| compound | space group | method | formation energy [eV per atom] |
|---|---|---|---|
| Tl2PuI2Br4 | C2/m | r²SCAN+U | -1.23 |
| Fr3IF2 | Immm | r²SCAN+rVV10 | -2.44 |
| LiNb(PO4)2 | C2/m | r2SCAN | -2.55 |
| Tl2CmP2S7 | C2/m | r²SCAN+rVV10 | -0.86 |
| KPbNpCl6 | P-31c | r²SCAN+rVV10 | -2.06 |
| Zr2TaRu | Imm2 | r2SCAN | -0.26 |
| HgNpO2(TeO3)2 | C2/m | r²SCAN+rVV10 | -1.66 |
| Mg3Ga13 | Amm2 | r2SCAN | 0.02 |
| ScRhPtGa | I-4m2 | r2SCAN | -1.05 |
| Sc4Co3Ga | P4/mmm | r2SCAN | -0.42 |
| W3NiP4 | Pm | r2SCAN | -0.36 |
| Ta6VPt | Pm-3 | r2SCAN | -0.27 |
| Rb3UF7 | Cm | r²SCAN+U | -3.50 |
| Tl3La2BiS6 | C2/m | r²SCAN+rVV10 | -1.32 |
| Rb2TlTaS4 | I-4 | r²SCAN+rVV10 | -1.18 |
| Zn4Ga2Al3 | P3m1 | r2SCAN | 0.10 |
| Y4CoIn | F-43m | r2SCAN | -0.28 |
| La5Zn2Bi | I4/mcm | r2SCAN | -0.50 |
| KSrB12 | Fm-3m | r2SCAN | -0.32 |
| Th2MgRuTl | P21/m | r2SCAN | -0.36 |
| C24H20Cd2Cl2N12O2 | P-1 | r²SCAN+rVV10 | -0.08 |
| La2Pd4Si3P | P4mm | r2SCAN | -1.01 |
| HfRhAu2 | Pmmn | r2SCAN | -0.62 |
| Cu7Ag | C2/m | r2SCAN | 0.06 |